Crystal & Space group & Functional & Nearest neighbours (Pb–O) [Å] & Nearest neighbours (K–O) [Å] \\
\hline
Pb3K4O8 & R-3m, rhombohedral & r2SCAN meta-GGA & 2.21 & 2.50 \\